r2SCAN+rVV10 gives chromium phosphorus tetrasulfide in C2/m a mean net atomic charge of Cr from Bader analysis of 1.39 e, a mean net atomic charge of P from Bader analysis of 1.10 e and a mean net atomic charge of S from Bader analysis of -0.62 e.

r2SCAN+rVV10 gives C₆H₈Mn₃O₁₀P₂ in P2₁/c a mean net atomic charge of Mn from Bader analysis of 1.57 e, a mean net atomic charge of H from Bader analysis of 0.06 e, a mean net atomic charge of C from Bader analysis of 0.34 e, a mean net atomic charge of P from Bader analysis of 3.65 e and a mean net atomic charge of O from Bader analysis of -1.45 e.

r2SCAN+U predicts that Cs₇F₁₅Fe₄ in P2₁/c has a mean net atomic charge of Cs from Bader analysis of 0.91 e, a mean net atomic charge of Fe from Bader analysis of 1.56 e and a mean net atomic charge of F from Bader analysis of -0.84 e.

r²SCAN gives Hf₇Sc in Immm a mean net atomic charge of Sc from Bader analysis of 1.35 e and a mean net atomic charge of Hf from Bader analysis of -0.19 e.

r²SCAN gives Fe₂GeV in Fm3̄m a mean net atomic charge of Fe from Bader analysis of -0.24 e, a mean net atomic charge of V from Bader analysis of 0.93 e and a mean net atomic charge of Ge from Bader analysis of -0.44 e.

r²SCAN predicts that Ba₃Cu₁₁ in Immm has a mean net atomic charge of Ba from Bader analysis of 1.17 e and a mean net atomic charge of Cu from Bader analysis of -0.32 e.

r²SCAN gives Sc3FeGa3Sn2 in P-62m a mean net atomic charge of Sc from Bader analysis of 1.48 e, a mean net atomic charge of Fe from Bader analysis of -0.79 e, a mean net atomic charge of Ga from Bader analysis of -0.30 e and a mean net atomic charge of Sn from Bader analysis of -1.38 e.

r2SCAN+rVV10 gives AsInY₂ in Cmcm a mean net atomic charge of Y from Bader analysis of 1.69 e, a mean net atomic charge of In from Bader analysis of -1.43 e and a mean net atomic charge of As from Bader analysis of -1.94 e.

r2SCAN+U gives NaFeInF6 in P42nm a mean net atomic charge of Na from Bader analysis of 0.91 e, a mean net atomic charge of Fe from Bader analysis of 1.62 e, a mean net atomic charge of In from Bader analysis of 2.20 e and a mean net atomic charge of F from Bader analysis of -0.79 e.

r²SCAN gives ordered Ba₀.₆₂₅Sr₀.₁₂₅Ca₀.₂₅ in Pmc2₁ a mean net atomic charge of Ba from Bader analysis of 0.26 e, a mean net atomic charge of Sr from Bader analysis of -0.06 e and a mean net atomic charge of Ca from Bader analysis of -0.62 e.

r2SCAN+rVV10 gives MnNp₂Se₆Tl₂ in C2/m a mean net atomic charge of Tl from Bader analysis of 0.59 e, a mean net atomic charge of Mn from Bader analysis of 1.19 e, a mean net atomic charge of Np from Bader analysis of 1.89 e and a mean net atomic charge of Se from Bader analysis of -1.02 e.

r²SCAN gives Co₄Ir₅ in I4/mmm a mean net atomic charge of Co from Bader analysis of 0.38 e and a mean net atomic charge of Ir from Bader analysis of -0.30 e.

r²SCAN predicts that CCrGaTa in P3̄m1 has a mean net atomic charge of Ta from Bader analysis of 1.29 e, a mean net atomic charge of Cr from Bader analysis of 1.08 e, a mean net atomic charge of Ga from Bader analysis of -0.56 e and a mean net atomic charge of C from Bader analysis of -1.81 e.

r2SCAN+U gives IrNp₃O₁₂Rb₂ in P1 a mean net atomic charge of Rb from Bader analysis of 0.92 e, a mean net atomic charge of Np from Bader analysis of 2.85 e, a mean net atomic charge of Ir from Bader analysis of 2.01 e and a mean net atomic charge of O from Bader analysis of -1.03 e.

r2SCAN+rVV10 gives C₁₂H₁₂N₂S₂ in P2₁/c a mean net atomic charge of C from Bader analysis of 0.12 e, a mean net atomic charge of H from Bader analysis of 0.08 e, a mean net atomic charge of N from Bader analysis of -1.29 e and a mean net atomic charge of S from Bader analysis of 0.12 e.

r2SCAN+rVV10 predicts that C₁₁H₁₄BrNO₃S in P1̄ has a mean net atomic charge of C from Bader analysis of 0.11 e, a mean net atomic charge of H from Bader analysis of 0.08 e, a mean net atomic charge of O from Bader analysis of -1.33 e, a mean net atomic charge of N from Bader analysis of -1.46 e, a mean net atomic charge of S from Bader analysis of 3.17 e and a mean net atomic charge of Br from Bader analysis of -0.08 e.

r2SCAN+rVV10 predicts that C₁₃H₁₅N₃O₃ in Cc has a mean net atomic charge of C from Bader analysis of 0.37 e, a mean net atomic charge of H from Bader analysis of 0.19 e, a mean net atomic charge of O from Bader analysis of -1.25 e and a mean net atomic charge of N from Bader analysis of -1.33 e.

r²SCAN predicts that IrRh₂Y₃Zn₃ in P6̄2m has a mean net atomic charge of Y from Bader analysis of 1.66 e, a mean net atomic charge of Rh from Bader analysis of -1.65 e, a mean net atomic charge of Ir from Bader analysis of -1.60 e and a mean net atomic charge of Zn from Bader analysis of -0.03 e.

r2SCAN+rVV10 predicts that Ba₆Bi₂PS in P2₁/c has a mean net atomic charge of Ba from Bader analysis of 1.22 e, a mean net atomic charge of Bi from Bader analysis of -1.94 e, a mean net atomic charge of P from Bader analysis of -1.94 e and a mean net atomic charge of S from Bader analysis of -1.53 e.

r2SCAN+rVV10 predicts that Cl₄HgRb₂ in P2₁/m has a mean net atomic charge of Rb from Bader analysis of 0.87 e, a mean net atomic charge of Hg from Bader analysis of 0.82 e and a mean net atomic charge of Cl from Bader analysis of -0.64 e.

r²SCAN predicts that Au₂Pd₆Sc in P4₂/mnm has a mean net atomic charge of Sc from Bader analysis of 1.70 e, a mean net atomic charge of Pd from Bader analysis of -0.15 e and a mean net atomic charge of Au from Bader analysis of -0.39 e.

r²SCAN predicts that BaGa₃Zn₂ in P6/mmm has a mean net atomic charge of Ba from Bader analysis of 1.17 e, a mean net atomic charge of Zn from Bader analysis of -0.09 e and a mean net atomic charge of Ga from Bader analysis of -0.33 e.

r²SCAN gives AsHfKO₅ in C2/c a mean net atomic charge of K from Bader analysis of 0.86 e, a mean net atomic charge of Hf from Bader analysis of 2.76 e, a mean net atomic charge of As from Bader analysis of 2.87 e and a mean net atomic charge of O from Bader analysis of -1.30 e.

r²SCAN gives Ag₂Cs₃F₉Pd in P3̄m1 a mean net atomic charge of Cs from Bader analysis of 0.92 e, a mean net atomic charge of Ag from Bader analysis of 0.98 e, a mean net atomic charge of Pd from Bader analysis of 1.61 e and a mean net atomic charge of F from Bader analysis of -0.70 e.

r²SCAN predicts that AgAlBaMg in R3m has a mean net atomic charge of Ba from Bader analysis of 1.19 e, a mean net atomic charge of Mg from Bader analysis of 1.39 e, a mean net atomic charge of Ag from Bader analysis of -1.70 e and a mean net atomic charge of Al from Bader analysis of -0.88 e.

r2SCAN+rVV10 gives Rb₂S₆ThU in P2₁/c a mean net atomic charge of Rb from Bader analysis of 0.84 e, a mean net atomic charge of Th from Bader analysis of 2.35 e, a mean net atomic charge of U from Bader analysis of 2.22 e and a mean net atomic charge of S from Bader analysis of -1.04 e.

r²SCAN gives Al₃Sr₃Zn in C2/m a mean net atomic charge of Sr from Bader analysis of 1.27 e, a mean net atomic charge of Zn from Bader analysis of -1.37 e and a mean net atomic charge of Al from Bader analysis of -0.81 e.

r²SCAN gives Dy₂O₁₁Te₄ in C2/c a mean net atomic charge of Dy from Bader analysis of 2.29 e, a mean net atomic charge of Te from Bader analysis of 2.36 e and a mean net atomic charge of O from Bader analysis of -1.27 e.

r²SCAN predicts that AgGa₂Mg in C2/c has a mean net atomic charge of Mg from Bader analysis of 1.54 e, a mean net atomic charge of Ag from Bader analysis of -0.87 e and a mean net atomic charge of Ga from Bader analysis of -0.33 e.

r²SCAN predicts that Sc2Mg2Fe in I4/mmm has a mean net atomic charge of Sc from Bader analysis of 1.22 e, a mean net atomic charge of Mg from Bader analysis of -0.22 e and a mean net atomic charge of Fe from Bader analysis of -2.00 e.

r2SCAN+U predicts that Br₆NaPu₂ in R3 has a mean net atomic charge of Na from Bader analysis of 0.88 e, a mean net atomic charge of Pu from Bader analysis of 1.75 e and a mean net atomic charge of Br from Bader analysis of -0.73 e.

r²SCAN predicts that ordered PdIn₀.₅Ga₀.₅ in P4/mmm has a mean net atomic charge of Pd from Bader analysis of -0.58 e, a mean net atomic charge of In from Bader analysis of 0.54 e and a mean net atomic charge of Ga from Bader analysis of 0.61 e.